When the reaction Na-O + HF → Na-F + H-O of one molecule with one Na-O bond in Na<sub>2</sub>Si<sub>2</sub>O<sub>5</sub> (amorphous) (one representative bond (d = 2.23 Å), attacked Na with 5 O neighbours, leaving O with 1 Si and 3 Na neighbours at 97°, 97°, 134° to the bond, no molecule present) is calculated with r²SCAN+rVV10 (remark: a learned potential made the glass), the net charge on the attacked Na by Bader partitioning is 0.88 e and the net atomic charge of the leaving O from Bader analysis is -1.62 e.